First-principles data

WSe4Cl (P-1)
functional: r²SCAN+rVV10
shortest Se–Se bond length: 2.32 Å
distance between the nearest tungsten and selenium atoms: 2.54 Å
distance between the nearest selenium and chlorine atoms: 2.55 Å

orthorhombic TaAsO4 (No. 52)
functional: r²SCAN
effective electron mass in the a direction: 0.88 m_0
electron m* (∥ c): 1.1 m_0
electron m* (∥ b): 1.5 m_0

orthorhombic Al4IrLa (No. 63)
functional: r²SCAN
distance between the nearest iridium and aluminum atoms: 2.41 Å
shortest Al–Al bond length: 2.64 Å
distance between the nearest lanthanum and aluminum atoms: 3.12 Å

monoclinic MnPbO3 (No. 13)
functional: r²SCAN+U+rVV10
atomic volume: 14.7 Å^3/atom

Sc4AsTeSe2 (P2/m)
functional: r²SCAN
Sc 3d PDOS at EF (states/eV/Sc atom): 0.89
As 4s PDOS at EF (states/eV/As atom): 0.004
As 4p PDOS at EF (states/eV/As atom): 0.051
Te 5s PDOS at EF (states/eV/Te atom): 0.003
Te 5p PDOS at EF (states/eV/Te atom): 0.074
Se 4p PDOS at EF (states/eV/Se atom): 0.053

orthorhombic Ag11Ba3 (No. 71)
functional: r²SCAN
density of states at the Fermi energy: 0.31 per eV per atom

Cs2MoBr2Cl4 (I4/mmm)
functional: r²SCAN+U+rVV10
electron effective mass mn* (density of states): 4.1 m_0
300 K effective density of conduction-band states NC: 2.1e+20 cm^-3
energy of the next same-spin conduction band above the lowest conduction band: 1.13 eV
effective mass (holes): 4.7 m_0
density of states effective mass of holes: 6.6 m_0
valence band effective density of states Nv at 300 K: 4.2e+20 cm^-3

trigonal NiCaIO6 (No. 149)
functional: r²SCAN
distance between the nearest iodine and oxygen atoms: 1.88 Å
distance between the nearest nickel and oxygen atoms: 1.95 Å
distance between the nearest calcium and oxygen atoms: 2.38 Å

orthorhombic Sc3P2S (No. 71)
functional: r²SCAN
plasma frequency: 4.36 eV
root-mean-square Fermi velocity: 7.15 ×10⁵ m/s
ρλ: 18.8 ×10⁻¹⁶ Ω m²
minimum plasma energy ħω_p: 4.15 eV
ωp,max: 4.60 eV
product of resistivity and electron mean free path along the most favourable axis: 17.4 ×10⁻¹⁶ Ω m²

monoclinic Ta2NiZn2O8 (No. 15)
functional: r²SCAN+U
μ_0M_s: 0.16 T

Mn3Ir (Pmmn)
functional: r²SCAN
shear elastic modulus: 60.5 GPa
Young's modulus: 158 GPa
Poisson's ratio σ: 0.30
density ρ: 10.5 g cm⁻³
inverse volume compressibility: 134 GPa
elastic anisotropy (universal index): 0.50
observed: Mn3Ir (L12 (AuCu3 type), Pm-3m): density = 11070 kg/m³

orthorhombic NiGeTe (No. 31)
functional: r²SCAN
elastic stiffness C11: 148 GPa
elastic stiffness C12: 90.3 GPa
elastic stiffness C13: 38.0 GPa
elastic stiffness C22: 131 GPa
elastic stiffness C23: 60.7 GPa
elastic stiffness C33: 214 GPa

monoclinic Ga2Sr3Ge4 (No. 12)
functional: r²SCAN
average interband contribution to Im(ε) in the 800–2500 nm range: 11

cubic AlMnCo2 (No. 225)
functional: r²SCAN
average net Bader charge per Co atom: -1.19 e
average net Bader charge per Mn atom: 0.44 e
average net Bader charge per Al atom: 1.94 e

Li3Ce2USe6 (C2/m)
functional: r²SCAN
ΔEf: -1.81 eV atom⁻¹

trigonal ScMnKF6 (No. 163)
functional: r²SCAN+U
magnitude of the Mn quadrupole coupling constant: 15.6 MHz
highest nuclear quadrupole resonance frequency of manganese: 4.68 MHz
main component Vzz of the EFG tensor at Sc: 1.36 ×10²¹ V/m²
asymmetry parameter η of the Sc EFG tensor: 0.00
magnitude of the Sc quadrupole coupling constant: 7.23 MHz
highest nuclear quadrupole resonance frequency of scandium: 1.55 MHz